Computed values

| Formula | Space group | Case | Functional | Remark | Equilibrium activation energy for diffusion by the V vacancy mechanism, relative to its most stable site (V-rich limit) [eV] | Activation energy for V-vacancy-mediated diffusion at equilibrium under N-rich conditions, referenced to the most stable site [eV] |
|---|---|---|---|---|---|---|
| divanadium nitride (V2N) | P-31m | Mn in solid solution, rich limits set by the pure elements or spontaneous vacancies, ignoring other compounds | optB86b-vdW on r2SCAN geometries | the same calculation in r2SCAN missed its lab check | 4.88 | 3.24 |